Within r²SCAN, Mg3Rh2AgIn3 in P-62m, no. 189 is found to have a Mg-site Vzz of 1.21 ×10²¹ V/m², a Mg quadrupolar asymmetry parameter ηQ of 0.24, a magnitude of CQ(Mg) of 5.81 MHz, a highest nuclear quadrupole resonance frequency of magnesium of 1.72 MHz, a Rh-site Vzz of 2.76 ×10²¹ V/m² and a Rh quadrupolar asymmetry parameter ηQ of 0.00.